Calculations on Hf3Zr3B3N2 [Cm] with HSE06 hybrid DFT yield a calculated band gap E_g of 0.0 eV.
Calculations on RbKPtTe2 [Imm2] with vdW-DF2 yield a calculated band gap E_g of 0.8 eV.
Calculations on a (11-20)-oriented film of NbInS2 (about 8 Å thick, with V for the outermost Nb) with DFT (PBEsol) yield a calculated band gap E_g of 0.0 eV.
With HSE06 hybrid DFT, we obtain for CrIr [Pmma] a calculated band gap E_g of 0.0 eV.
Calculations on a (100)-oriented Ta4Mo surface [I4/m] (18.2 Å film) with r²SCAN+D3(BJ) yield a calculated band gap E_g of 0.0 eV.
Calculations on a (100)-oriented BaTiO3 surface [C2/m] (12.9 Å film) with HSE06 hybrid DFT yield a calculated band gap E_g of 5.0 eV. As measured, bulk BaTiO3 (tetragonal, P4mm) has a band gap of 3.3 eV.
With r2SCAN meta-GGA, we obtain for a (11-20)-oriented MoPd3 surface [R-3m] (5.5 Å film) a calculated band gap E_g of 0.0 eV.
With HSE06 hybrid DFT, we obtain for a (100)-oriented TiRh5Zn2 surface [I4/mmm] (5.9 Å film) a calculated band gap E_g of 0.0 eV.
Calculations on the (100) surface of W2Mo8Cr [C2/m] (22.9 Å film) with HSE06 hybrid DFT yield a calculated band gap E_g of 0.0 eV.
With HSE06 hybrid DFT, we obtain for a (100)-oriented Mg6AuZn surface [I4/mmm] (4.6 Å film) a calculated band gap E_g of 0.0 eV.
Calculations on URuB4 [Cmmm] with r²SCAN+SOC yield a calculated band gap E_g of 0.0 eV.
Calculations on BaAuGe [P-6m2] with r2SCAN meta-GGA yield a calculated band gap E_g of 0.0 eV.
Calculations on a (11-20)-oriented LiBaP surface [P-6m2] (13.1 Å film) with WC yield a calculated band gap E_g of 0.7 eV.
With DFT (PBEsol), we obtain for the (100) surface of CaHOF [Pmn21] (8.8 Å film) a calculated band gap E_g of 4.1 eV.
Calculations on a (100)-oriented ordered Cd0.2Hg0.8S0.4Se0.6 surface [Imm2] (8.5 Å film) with HSE06 hybrid DFT yield a calculated band gap E_g of 1.4 eV.
Calculations on Mg4PtCu [I422] with v2-sregTM yield a calculated band gap E_g of 0.0 eV.